formula & functional & ε(0) \\
\hline
brizziite (NaSbO₃) & DFT (r2SCAN) & 7.4 \\